Simulation summary

1. ZB gallium monoarsenide, vacancy-Sn pair (VGa–SnGa), charge -1, spin 1/2, about C1 symmetry, nucleus: As with 3 Ga at 2.42 to 2.45 Å, 3.66 Å from the atom with the most spin: HSE06 (remark: probably depends on the cell's size; sensitive to the k-mesh) ⁷⁵As nuclear quadrupole coupling constant -50.5 MHz, EFG asymmetry parameter η 0.16, site spin magnetisation (Voronoi-cell integration) 0.044 electrons, Ns↑ − Ns↓ in the atom's PAW sphere 0.004 electrons, p-orbital spin population in the atom's PAW sphere 0.022 electrons, d-orbital spin population in the atom's PAW sphere 0.001 electrons